DFT results

r2SCAN run on amorphous InGaZnO₄ (a-InGaZnO₄), In atom (neighbours O at 2.01, 2.13, 2.25, 2.49 and 2.58 Å; nearest metal Ga at 3.13 Å; 2.06 Å from the defect) with the most spin in its sphere at an O vacancy (charge +1; the missing O was bonded to 3 In and 1 Zn; nearest metals In at 2.1 Å, In at 2.3 Å, In at 2.4 Å, Zn at 2.4 Å and Zn at 3.0 Å) (remark: a learned potential made the glass; it may ionize in a larger cell; this form is never the stable one in HSE06) finished: net s spin on the atom (in its PAW sphere) = 0.102 electrons, net p spin on the atom (in its PAW sphere) = 0.056 electrons, net d spin on the atom (in its PAW sphere) = 0.000 electrons